Calculations on the reaction Rh(acac)* → Rh* + acac* on Rh(211) (acac: acetylacetonate) with harmonic transition-state theory on RPBE//rev-vdW-DF2 yield a log10 of the forward rate constant in s⁻¹ (200 °C) of 6.6, a log10 of the forward rate constant in s⁻¹ (300 °C) of 7.7, a log10 of the forward rate constant in s⁻¹ (400 °C) of 8.5 and a log10 of the backward rate constant in s⁻¹ (300 °C, per site at unit coverages) of 6.8.

Calculations on the perovskite compound SrSnO3 ((001) film at -2% biaxial strain, space group P21/m) with GGA-PBEsol (remark: not checked against measurements) yield a calculated band gap of 2.19 eV.

With rev-vdW-DF2, we obtain for Ru(CH2CHCHCH2)(CO)3/Ru(0001) (remark: this method missed its lab check on binding energies) a harmonic free energy of adsorption at 10 Pa (200 °C) of -2.80 eV, a harmonic free energy of adsorption at 10 Pa (300 °C) of -2.49 eV and a harmonic free energy of adsorption at 10 Pa (400 °C) of -2.17 eV.

Calculations on an O vacancy holding one H in amorphous Ga-Zn oxide (Ga:Zn = 1:1) (charge +1, with H bonded to Ga at 1.62 Å, Zn at 1.94 Å, and 2.85 Å from the nearest O) with r2SCAN meta-GGA (remark: a learned potential made the glass; this method's wavenumbers just missed their lab check) yield a highest harmonic wavenumber of H of 1661 cm-1 and a Bader charge of H of -0.43 e.

Calculations on the tetragonal (P42/nmc) phase of ZrO2 doped with Ni on 3.12% of cation sites, with 1.56% of the O sites vacant for charge compensation (stress-free, one quasi-random Zr31NiO63 cell) with HSE06 hybrid DFT (remark: the same calculation in r2SCAN+rVV10 missed its lab check) yield a mean static permittivity (at fixed strain) of 49.5, a lowest principal static permittivity (at fixed strain) of 19.2, a middle principal static permittivity (at fixed strain) of 63.4 and a highest principal static permittivity (at fixed strain) of 65.8.

Calculations on the reaction C2H4* + O* → CH2CH* + OH* on the Ir(111) surface with rev-vdW-DF2 (remark: not checked against measurements) yield a reaction energy (each species adsorbed separately) of 0.09 eV.

With rev-vdW-DF2, we obtain for Al(CH3)3/Mo(111) (remark: some starts fell apart, so it may be short-lived) a zero-point energy change on adsorption of 0 eV, a net Bader charge on the adsorbate of -0.21 e, a work function change on adsorption (one adsorbate per 1.2 nm²) of -0.55 eV and a highest harmonic wavenumber of the adsorbate of 2977 cm-1.

With optB88-vdW//rev-vdW-DF2, we obtain for MoO adspecies on the Si termination of tetragonal MoSi2(112) (remark: the same calculation in rev-vdW-DF2 missed its lab check) a formation energy (against Mo(s), H2O(g) and H2(g)) of -0.71 eV.

Calculations on I interstitial migration in intermetallic CuAl2 (No. 140) (on the way I takes a site of Al and pushes that atom out, in the fastest direction, along [001], under 1 bar of I2, as if the solution stayed dilute and no compound formed) with RPBE + harmonic transition-state theory on rescaled r2SCAN geometries and vibrations (remark: not checked against measurements; the small cell strains the interstitial, raising its energy; the small cell strains the saddle, raising its energy; the whole cell distorts at a saddle, so it may depend much on the cell's size; one saddle of the network is mostly a move of host atoms, with an assumed prefactor) yield a log10 of the permeability in atoms/(m s) (100 °C) of -45.5, a log10 of the permeability in atoms/(m s) (400 °C) of -17.3 and a log10 of the permeability in atoms/(m s) (800 °C) of -4.2.

Calculations on a defect pair of a vacant Si site and a P dopant on a Si site (VSi–PSi) in zinc-blende Si0.5Ge0.5 (an ordered alloy, charge 0, spin 1/2, about C1 symmetry, nucleus: Si with 4 Ge at 2.40 to 2.41 Å, 2.41 Å from the atom with the most spin) with PBEsol on HSE06 geometries (remark: the ground state is unsure; the isotropic part lacks core polarization) yield an isotropic ²⁹Si hyperfine coupling a of -13.3 MHz and an axial ²⁹Si hyperfine coupling b (A∥ = a + 2b) of -3.62 MHz.

With PBEsol on r2SCAN+rVV10 geometries, we obtain for a free-standing (110) film of 10 cation layers cut from zinc blende (F-43m) AlN (indexed on a 4.4 × 4.4 × 4.4 Å cell, 2×2 cell, with 5 H2O taken up on each face per 54 Å² cell) (remark: not checked against measurements) an energy relative to the bulk wurtzite (P63mc) phase and free H2O at 0 K of -200.7 meV per cation and an energy of the crystal that it was cut from relative to the bulk wurtzite (P63mc) phase of 44.7 meV per cation.

Calculations on V_N near the interfaces of Si3N4 on polar-terminated Al0.25Ga0.75N (5.3 Å into the amorphous Si3N4 from interface 2, the N face, (000-1), of Al0.25Ga0.75N against Si3N4, at a site bonded to 3 Si) with HSE06 hybrid DFT (remark: one site in one model; a metastable level; a lower state of another sort isn't counted; this method missed its lab check) yield a transition level above valence band of Al0.25Ga0.75N (0/-1) of 2.88 eV, a transition level below conduction band of Al0.25Ga0.75N (0/-1) of 0.84 eV, a transition level above valence band of amorphous Si3N4 (0/-1) of 2.18 eV and a transition level below conduction band of amorphous Si3N4 (0/-1) of 2.27 eV.

With harmonic transition-state theory on rev-vdW-DF2, we obtain for the reaction MoI4* + SiI3* → MoI3* + SiI4* on Si-terminated Mo3Si(110) (remark: this method missed its lab check on barriers; close to its periodic image, so may depend on the cell's size) a log10 of the forward rate constant in s⁻¹ (200 °C, per site at unit coverages) of 3.0, a log10 of the forward rate constant in s⁻¹ (300 °C, per site at unit coverages) of 4.7, a log10 of the forward rate constant in s⁻¹ (400 °C, per site at unit coverages) of 5.9 and a log10 of the backward rate constant in s⁻¹ (300 °C, per site at unit coverages) of 1.8.

Calculations on 4H hexagonal LaScO3 (stress-free, space group P31c) with HSE06 on r2SCAN+rVV10 geometries (remark: not checked against measurements; the 4H hexagonal cell's phonons weren't tested) yield a calculated band gap of 5.62 eV.

With B3LYP-D4/C-PCM, we obtain for the third activated complex of the reaction in which an aqueous HF2⁻ ion breaks the silicon–oxygen bond of the SiO2 model compound Si(OSiH3)2(OH)-OH (3 further explicit waters, etchant at 1 mol/L, associative path; at this point: Si-O breaks) a Si-O distance (bond to the leaving group) of 2.176 Å and a magnitude of the imaginary frequency of 85 cm-1.

Calculations on the reaction O-H* + (O)2SiCl2* → (O)3SiCl* + HCl (later ligand exchange; following O-H* + SiCl4 → O-SiCl3* + HCl and then O-H* + O-SiCl3* → (O)2SiCl2* + HCl; the grafted Si is bonded to two O of the surface) on amorphous SiO2 with 4.1 OH per nm² (1.45 nm² cell) with r2SCAN+rVV10 (remark: not checked against measurements; may be largely strain; one patch of a glass that a learned potential made) yield a reaction energy (to the separated products) of 1.07 eV, a reaction energy (to the adsorbed products, before desorption) of 0.80 eV and a desorption energy of the gaseous product of 0.28 eV.

With PBE0-D3(BJ)//ωB97X-D3(BJ), we obtain for TiF2(OH)2(g) dissociating to TiF2(OH)(g) and OH(g) (remark: not checked against measurements) a bond dissociation energy at 0 K of 4.42 eV.

Calculations on gaseous HfF(OH)2 (name: fluorodihydroxohafnium) with CCSD(T)//ωB97X-D3(BJ) (remark: not checked against measurements) yield a vertical ionization energy of 7.15 eV, an adiabatic ionization energy of 6.93 eV, a vertical electron affinity of 0.67 eV, an adiabatic electron affinity of 0.77 eV and an anion vertical detachment energy of 1.28 eV.

With ωB97M-V//ωB97X-D3(BJ), we obtain for the gas-phase dissociation Sc(vinyl)Cl2⁻ (rearranged) → ScCl2 + C2H3⁻ (remark: not checked against measurements; unsure, as CCSD(T) disagrees) a dissociation energy at 0 K of 4.09 eV.

Calculations on gas-phase elimination of an atomic iodine anion from CHBrI2⁻ to leave CHBrI with ωB97M-V//ωB97X-D3(BJ) (remark: not checked against measurements) yield a dissociation energy at 0 K of 0.35 eV.

Calculations on H3PO4-mediated Si–N bond cleavage in the Si(NH2)3-NHSiF3 cluster model of SiN_x in water (3 further explicit waters, etchant at 1 mol/L, associative path) with r2SCAN-D4/SMD//B3LYP-D4 (remark: this method missed its lab check; the change with temperature is unreliable; probably overstates the barrier, as another protonated group would leave first; ωB97M-V's Si-N barriers are far below those from measured etch rates) yield a log10 of the Eyring rate per bond in s⁻¹ (80 °C, 1 mol/L of etchant) of -4.2 and a log10 of the Eyring rate per bond in s⁻¹ (160 °C, 1 mol/L of etchant) of -1.2.

Calculations on the gas-phase reaction HMe-amd → CH3NC(CH3)NH + CH3 (HMe-amd: N,N'-dimethylacetamidine) with CCSD(T)//PBE0-D3(BJ) (remark: not checked against measurements) yield a reaction enthalpy at 298 K of 325.4 kJ/mol.

With r2SCAN+rVV10, we obtain for the reaction Zn(N2H4)* + 2 Cl* → Zn vacancy + ZnCl2(N2H4)(g) at a top Zn atom (originally bonded to 4 Cl) on δ-ZnCl2 cut to expose its (100) plane (1.82 nm² cell) (remark: not checked against measurements) a desorption energy of the etch product of 2.42 eV.

Calculations on SiI2OCH(CH2N(CH3)2)(CH3)* → SiI2* + dmap* on the Ni/Si-terminated NiSi(111) surface (dmap: 1-dimethylamino-2-propoxide) with rev-vdW-DF2 (remark: this method missed its lab check) yield an activation barrier from the adsorbed reactant of 0.57 eV.

With r2SCAN+rVV10, we obtain for the reaction GeCl2(g) + H* → GeHCl2* (insertion in a surface bond) at a surface Si atom on H/Si(110) (1.25 nm² cell) a Ge-Si distance at the transition state (a bond that the reaction forms) of 2.43 Å, a Ge-H distance at the transition state (a bond that the reaction forms) of 1.69 Å, a Si-H distance at the transition state (a bond that the reaction breaks) of 2.12 Å and a lower bound on the transition state's imaginary frequency of 421 cm-1.

Calculations on the product adduct in the gas-phase ligand-exchange reaction of AlCl3 with AlI3 to give AlCl2I and AlClI2 (singlet) with ωB97X-D3(BJ) yield an entropy at 298 K and 1 bar relative to the separated reactants of -166.7 J/(mol K), a Cl-Al distance (additional bond between the two reactants) of 2.27 Å, a Cl-Al Mayer bond order (additional bond between the two reactants) of 0.69 and a total Hirshfeld charge on the first reactant's atoms of 0.09 e.

With r2SCAN ΔSCF, we obtain for a defect pair of a Si dopant on a Ga site and a Si dopant on a Ga site (SiGa–SiGa) in indium gallium zinc oxide (InGaZnO4) (No. 10) (Ga and Zn ordered in rows, charge +2, atom: O with 1 Si at 1.66 Å, 1 Ga at 2.01 Å and 1 Zn at 2.12 Å, 1.7 Å from the defect) (remark: such values missed their lab check) a core-level O 1s binding-energy shift (relative to the same site in the perfect crystal) of 1.38 eV, a core-level O 1s binding-energy shift (relative to the mean over O's sites in the perfect crystal) of 1.65 eV, an initial-state part of the O 1s shift (relative to the same site in the perfect crystal) of 1.07 eV and a final-state (screening) part of the O 1s shift (relative to the same site in the perfect crystal) of 0.31 eV.

Calculations on wurtzite Al0.75Sc0.25N doped with 8.33% Y on the cation sites ((0001) film at -2% biaxial strain, one quasi-random Al32Sc12Y4N48 cell, lowest unconstrained path found for polarization reversal in 48 formula units) with HSE06 on r2SCAN+rVV10 geometries (remark: not checked against measurements) yield a switching barrier of 64.9 meV per formula unit.

Calculations on the gas-phase dissociation SnMe3(vinyl) → SnMe3 + C2H3 with B2GP-PLYP-D3(BJ)//ωB97X-D3(BJ) (remark: not checked against measurements) yield a bond dissociation energy at 0 K of 3.32 eV.

Calculations on the mean line of the regular O atoms inside the amorphous SiO2 in a stack of Al0.25Ga0.75N with SiO2 films on its polar faces with HSE06 ΔSCF (remark: one small model of the interface) yield a core-level O 1s binding energy (from the valence band maximum of Al0.25Ga0.75N, calibrated to one measured line) of 529.44 eV.

With rev-vdW-DF2//r2SCAN+rVV10, we obtain for atomic Cl adsorbed on fluorinated monoclinic HfO2(-111), with 18.3 F per nm² (coverage 0.76 per nm²) (remark: not checked against measurements; the surface is metastable, as it has a lower form; a bond of the surface opens) an adsorption energy (negative if bound) of -0.40 eV and an adsorption energy (against half a free Cl2 molecule) of 1.01 eV.

With HSE06 hybrid DFT, we obtain for interstitial N2 in an amorphous In–Ga–Zn oxide with atomic ratio In:Ga:Zn = 2:1:2 (at a site beside a void where it rests at charge 0 as an N2 molecule, with N bonded to In at 2.48 Å, and N bonded to Zn at 2.38 Å, Fermi level at the conduction band minimum, against N2 gas) (remark: a learned potential made the glass; not checked against measurements; without dispersion; one site in one model; includes a lasting rearrangement of the glass) a formation energy (charge 0) of 1.56 eV.